Within r²SCAN, the (100) surface of SrCaCr2O8 [I-4m2] (11.1 Å film) is found to have an ionization potential of 7.55 eV.

Within GGA-PBEsol, the (001) surface of Cs2MoO2S2 [C2/c] (4.4 Å film) is found to have an ionization potential of 5.39 eV.

Within PBEsol+D3(BJ), the (100) surface of AgZn2AlSe4 [I-42m] (14.4 Å film) is found to have an ionization potential of 5.74 eV.

The (110) surface plane of monoclinic Pb₂SeTe [#10] (t_film = 7.7 Å) was studied in EV93, where its ionization potential equals 4.49 eV.

Within r²SCAN, the (010) surface of KLiBr2 [Cmcm] (14.5 Å film) is found to have an ionization potential of 6.88 eV.

Within HSEsol, the (100) surface plane of shcherbinaite (vanadium pentoxide) (t_film = 7.1 Å) is found to have an ionization potential of 8.82 eV.

Within HISS, a two-dimensional crystal of Co₂TeO₃Cl₂ is found to have an ionization potential of 8.65 eV.

A two-dimensional crystal of triclinic Sn₂S₃Se [#2] (N = 2 layers) was studied in r2SCAN+rVV10, where its ionization potential equals 6.80 eV.

Within WC, the (11-20) surface of HgMgTe2 [R3m] (4.6 Å film) is found to have an ionization potential of 5.54 eV.

The (100) surface plane of orthorhombic Cu₂GeSTe₂ [#44] (t_film = 6.2 Å) was studied in r2SCAN+SOC, where its ionization potential equals 4.96 eV.

Within HSE, the (010) surface plane of monoclinic Ba₂Zn₂PAsO [#8] (t_film = 10.1 Å) is found to have an ionization potential of 4.14 eV.

Within HSE, the (010) surface plane of orthorhombic BeGeN₂ [#33] (t_film = 14.8 Å) is found to have an ionization potential of 6.83 eV.

Within optPBE-vdW, the (11-20) surface of Cd5S3Te2 [R3m] (8.6 Å film) is found to have an ionization potential of 5.71 eV.

The (100) surface plane of monoclinic MgGaAs [#5] (t_film = 14.8 Å) was studied in LDA, where its ionization potential equals 4.53 eV.

Within r²SCAN, the (100) surface plane of orthorhombic KIO₂F₂ (potassium difluoroiodate) [#29] (t_film = 8.3 Å) is found to have an ionization potential of 6.82 eV.

A two-dimensional crystal of monoclinic Hf₂S₃Te [#12] (N = 4 layers) was studied in r2SCAN+D3(BJ), where its ionization potential equals 5.17 eV.

The (100) surface plane of tetragonal SrCu₂SiS₄ [#121] (t_film = 9.2 Å) was studied in r²SCAN, where its ionization potential equals 5.02 eV.

The (100) surface plane of monoclinic Ca₂CuF₈ [#12] (t_film = 8.9 Å) was studied in r²SCAN, where its ionization potential equals 7.88 eV.

A (101) film of BaCaAsF (about 8 Å thick (on the ordered crystal's own axes), with Cd for the outermost Ca) was studied in GGA-PBEsol, where its ionization potential equals 4.08 eV.

Within r2SCAN+rVV10, the (010) surface plane of orthorhombic BaBi₂O₆ [#70] (t_film = 8.1 Å) is found to have an ionization potential of 6.67 eV.

Within r²SCAN, the (112̄0) surface plane of trigonal Ga₂Al₂NP₃ [#156] (t_film = 3.7 Å) is found to have an ionization potential of 6.08 eV.

The (001) surface plane of monoclinic Ti₂IrO₅ [#12] (t_film = 9.7 Å) was studied in vdW-DF2, where its ionization potential equals 4.54 eV.

Within r²SCAN, the (110) surface of Ca2Ni3O8 [C2/m] (5.0 Å film) is found to have an ionization potential of 5.27 eV.

The (101) surface of Ag2TeI4 [I4/m] (11.0 Å film) was studied in LDA, where its ionization potential equals 5.54 eV.

The (100) surface plane of tetragonal RbMgSb [#129] (t_film = 21.8 Å) was studied in HSEsol+SOC, where its ionization potential equals 3.62 eV.

The (112̄0) surface plane of rhombohedral Cd₂Zn₂S₃Te [#160] (t_film = 4.0 Å) was studied in N12-SX, where its ionization potential equals 6.32 eV.

The (112̄0) surface plane of hexagonal CaAlAsO [#186] (t_film = 9.7 Å) was studied in GGA-PBEsol, where its ionization potential equals 4.73 eV.

The (110) surface of AgAsO3 [C2/m] (8.2 Å film) was studied in HISS, where its ionization potential equals 7.40 eV.

The (100) surface of YSc2N3 [P21/m] (16.9 Å film) was studied in GGA-PBEsol, where its ionization potential equals 3.10 eV.

Within TASK, the (010) surface of Ag2CdSiSeTe3 [Cm] (13.1 Å film) is found to have an ionization potential of 5.40 eV.

The (100) surface plane of tetragonal In₂AlN₃ [#119] (t_film = 8.4 Å) was studied in HSE12, where its ionization potential equals 5.96 eV.

The (010) surface plane of monoclinic Mg₃S₂Se [#9] (t_film = 6.1 Å) was studied in HSE, where its ionization potential equals 6.57 eV.